Simulation summary

Compound, Symmetry, Theory, Remark, Result
wurtzite MgS(10-10) slab, "P6₃mc, #186", "DD-RSH-CAM, as a correction to r2SCAN+rVV10", about 0.3 eV less on a face of like energy, EA (DD-RSH-CAM) 2.17 eV; ionisation energy of the most stable surface (DD-RSH-CAM) 7.94 eV
Nb₃Sb₂Te₅(111) slab, "Pm-3m, #221", DFT (r2SCAN), -, E_vac − E_F 4.41 eV